Simulation summary

When a (101)-oriented surface of ordered NbAs0.5P0.5 in Pmn21 is calculated with DFT-PBEsol, the E_surf is 1.75 J m⁻².
We ran r2SCAN+rVV10 on In2SiS5 in P21 and found that its formation energy is -0.72 eV per atom.